Computed values

* MoMn2S2Se4 in P3m1, no. 156: rVV10 mean atomic volume 19.8 Å3/atom
* ZnSr2O2Cl2 in C2/m, no. 12: SevenNet-l3i5 (machine-learned potential) mean atomic volume 21.2 Å3/atom
* NTe in Cmcm, no. 63: rev-vdW-DF2 mean atomic volume 19.1 Å3/atom
* Fe3MoB4 in Cc, no. 9: r²SCAN mean atomic volume 8.9 Å3/atom